Computed values

[a dielectric-dependent hybrid + SOC] PbZrO₃/LaScO₃ heterojunction on a (001) PbZrO₃ substrate (remark: this method failed a lab check: barrier for electrons): electron barrier from the first layer into the second = 1.789 eV
[r2SCAN+rVV10 with HSE06 band edges] tetragonal WB(112) on a tetragonal PbTiO₃(100) substrate (remark: this method failed a lab check: a barrier's change between two metals on one substrate): electron barrier = 0.59 eV, hole barrier = 2.27 eV
[r2SCAN+rVV10 with HSE06 band edges] Cu(111) on YVO4(100) (zircon structure): electron barrier = 0.45 eV
[r2SCAN] LaNi₃ contact to InAlAs₂(001): interface energy = -0.98 J/m²
[r2SCAN+rVV10] Al-terminated Ti₃AlC₂(0001)/Al₃Sc(111) interface: work of separation = 2.35 J/m², work of adhesion (at most twice the metal's surface energy) = 2.35 J/m², contact angle = 56 degrees, spacing = 2.39 Å
[r2SCAN+rVV10 with HSE06 band edges] cubic ZrRh₃(110) on a zinc-blende BeTe(110) substrate (remark: this method failed a lab check: a barrier's change between two metals on one substrate): electron barrier = 1.45 eV, hole barrier = 0.93 eV
[r2SCAN with HSE06 band edges] RhSn2 on CdS(0001) (remark: this method failed its lab check): electron barrier = 0.22 eV, hole barrier = 1.94 eV
[r2SCAN+rVV10] orthorhombic YFeO₃(100) grown on cubic GaP(110): work of separation = 1.41 J/m², shortest distance across = 1.96 Å, interface dipole = -1.26 eV
[r2SCAN+rVV10] vertical ZrNCl/HfSeS heterostructure of monolayers: binding energy = 12.83 meV/Å², spacing = 3.347 Å, interface dipole = -0.06 eV
[r2SCAN+rVV10 with HSE06 band edges] Fm-3m InTe(111) on Pnnm InS(100) (remark: this method failed a lab check: a barrier's change between two metals on one substrate): electron barrier = 0.10 eV, hole barrier = 1.79 eV
[r2SCAN+rVV10 with HSE06 band edges] rhombohedral Cs₂O(0001)/orthorhombic Ca₂SnO₄(010) heterointerface: valence offset (film less substrate) = 2.22 eV, conduction offset (film less substrate) = 0.01 eV
[r2SCAN+rVV10 with HSE06 band edges] NaCl-type NdS(100) on a monoclinic ZrO₂(111) substrate (remark: this method failed a lab check: a barrier's change between two metals on one substrate; 4f levels left out): electron barrier = 0.41 eV, hole barrier = 4.79 eV
[r2SCAN+rVV10] TiSi₂(111) [Fddd] grown on trirutile Bi₂MgO₆(100) (remark: this method failed a lab check: work of separation): work of separation = 4.20 J/m²
[r2SCAN with HSE06 band edges] FeCo₂Si contact to Si(111) (remark: this method failed its lab check): electron barrier = 0.42 eV, hole barrier = 0.70 eV
[r2SCAN+rVV10] NaCl-type NdTe(100) grown on hexagonal Ho(101̄1): work of separation = 1.53 J/m², shortest distance across = 3.03 Å, contact potential = -0.16 eV
[r2SCAN+rVV10] rhombohedral PdCoO₂(0001) grown on hexagonal SrAg₅(0001): work of separation = 3.63 J/m², shortest distance across = 2.14 Å, contact potential = 4.19 eV
[r2SCAN with hybrid band edges] film of Ti₀.₆Be₀.₄O₁.₃₇N₀.₁₅ on GaN (remark: a learned potential made the glass): hole barrier = 0.594 eV
[r2SCAN with hybrid band edges] film of Ti₀.₇Ge₀.₃O₂ on InGaP₂ (remark: a learned potential made the glass; this method failed its lab check): electron barrier = 1.131 eV, hole barrier = 2.682 eV
[r2SCAN] AuCu contact to H-terminated diamond(110): interface energy = 0.06 J/m²
[r2SCAN with HSE06 band edges] Re₂P contact to β-Ga₂O₃(100) (remark: this method failed its lab check): electron barrier = 0.96 eV, hole barrier = 3.23 eV
[r2SCAN+rVV10] F-43m AlP(110) on Cmc21 Sr2Nb2O7(010): work of separation = 1.32 J/m², shortest distance across = 1.88 Å, interface dipole = 2.06 eV
[r2SCAN+rVV10] Fm-3m YB12(110) on Cmc21 Si2N2O(110) (remark: this method failed a lab check: work of separation): work of separation = 2.82 J/m²
[r2SCAN+rVV10 with HSE06 band edges] vertical MoSeTe/Mo₀.₅W₀.₅Te₂ heterostructure of monolayers (remark: this method failed a lab check: barrier for holes): hole barrier from the lower sheet into the upper = 0.101 eV
[HSE06 with r2SCAN's spin-orbit shift] vertical MoS₂/MgPSe₃ heterostructure of monolayers: calculated lower sheet's gap = 3.039 eV, calculated upper sheet's gap = 2.074 eV